## LaRuIn4 (Pmma), (001) surface, 22.2 Å film
PET-OMat-S (machine-learned potential) results
E_surf: 0.74 J/m²

## KLi2LuSb2(11-20) surface (P-3m1, trigonal), 9.2 Å film
r2SCAN+rVV10+SOC results
remark: doubtful: it includes the strain energy of another functional's geometry
E_surf: 0.58 J/m²

## LaYBi(001) surface (I4/mmm, tetragonal), 8.9 Å film
r²SCAN results
E_surf: 0.76 J/m²

## ZrPdSn(10-10) surface (P63/mmc, hexagonal), 12.1 Å film
vdW-DF results
remark: doubtful: it includes the strain energy of another functional's geometry
E_surf: 1.15 J/m²

## MgLuAlO4(11-20) surface (R3m, rhombohedral), 8.4 Å film
optB88-vdW results
remark: doubtful: it includes the strain energy of another functional's geometry
E_surf: 1.47 J/m²

## Co3Si(001) surface (Cmcm, orthorhombic), 5.5 Å film
r²SCAN results
E_surf: 2.38 J/m²

## Ag8In(001) surface (I4/mmm, tetragonal), 6.2 Å film
r2SCAN+SOC results
remark: doubtful: it includes the strain energy of another functional's geometry
E_surf: 0.95 J/m²

## Sc3RhGa3Si2 (P-62m), (10-10) surface, 17.0 Å film
HSE results
remark: doubtful: it includes the strain energy of another functional's geometry
E_surf: 1.40 J/m²

## ZnInNO(010) surface (Pmc21, orthorhombic), 11.6 Å film
HSE results
E_surf: 1.67 J/m²

## Pd6Cu2Ge (P-62m), (10-10) surface, 12.5 Å film
GGA-PBEsol results
E_surf: 1.63 J/m²

## TiMoSi(10-10) surface (P-62m, hexagonal), 11.9 Å film
PET-OMat-S (machine-learned potential) results
E_surf: 2.35 J/m²

## CaPt6B2(10-11) surface (P6/mmm, hexagonal), 14.4 Å film
HSE results
remark: doubtful: it includes the strain energy of another functional's geometry
E_surf: 1.70 J/m²

## Y2PdGa2 (C2/m), (010) surface, 6.4 Å film
BEEF-vdW results
remark: doubtful: it includes the strain energy of another functional's geometry
E_surf: 1.33 J/m²

## hexagonal close-packed barium metal(10-10) surface, 7.5 Å film
optB88-vdW results
remark: doubtful: it includes the strain energy of another functional's geometry
E_surf: 0.41 J/m²

## IrRhAl4(010) surface (C2/m, monoclinic), 5.4 Å film
optB88-vdW results
remark: doubtful: it includes the strain energy of another functional's geometry
E_surf: 2.21 J/m²

## Li2Ba2SbBi (P-6m2), (11-20) surface, 9.8 Å film
LDA results
remark: doubtful: it includes the strain energy of another functional's geometry
E_surf: 0.68 J/m²

## LaSnO (P4/nmm), (100) surface, 8.1 Å film
HSEsol results
remark: doubtful: it includes the strain energy of another functional's geometry
E_surf: 0.68 J/m²

## ThPtIn (P-62m), (10-10) surface, 6.5 Å film
r2SCAN+SOC results
remark: doubtful: it includes the strain energy of another functional's geometry
E_surf: 1.55 J/m²

## Pt4Cu5(001) surface (I4/mmm, tetragonal), 7.6 Å film
GAM results
remark: doubtful: it includes the strain energy of another functional's geometry
E_surf: 1.58 J/m²

## ScNiP(100) surface (Pnma, orthorhombic), 12.5 Å film
LDA results
remark: doubtful: it includes the strain energy of another functional's geometry
E_surf: 2.43 J/m²

## LaSc2Rh9(100) surface (C2/m, monoclinic), 12.6 Å film
HSE results
remark: doubtful: it includes the strain energy of another functional's geometry
E_surf: 1.85 J/m²

## NbNiSn(110) surface (F-43m, cubic), 8.4 Å film
r2SCAN+rVV10 results
E_surf: 1.71 J/m²

## Au2Ag(001) surface (I4/mmm, tetragonal), 12.3 Å film
HSE results
remark: doubtful: it includes the strain energy of another functional's geometry
E_surf: 0.85 J/m²

## CsMnBr3 (P63/mmc), (10-10) surface, 13.1 Å film
SevenNet-l3i5 (machine-learned potential) results
remark: not the ground state
E_surf: 0.04 J/m²